DFT results

compound & space group & case & method & remark & result \\
\hline
NbW3S8 & Pmm2 & +3.6% biaxial strain parallel to (010) & PBE+D3(BJ) & - & volume 18.8 Å^3/atom \\
nickel disilicide (NiSi2) & Fm-3m & (001) biaxial strain, ε∥ = +1.5%, ε⊥ = 0 & PBE & without LO-TO splitting & maximum zone-center phonon frequency (no LO-TO splitting) 303 cm-1 \\
LuZrPtAu3 & Cm & at 8 gigapascals & PBE & - & electronic density of states at the Fermi level N(EF) 0.353 states/eV per atom \\
nickel chromate (NiCrO4) & Cmcm & -0.5% [100] uniaxial strain & r2SCAN & - & total magnetic moment per atom 0.33 μ_B/atom \\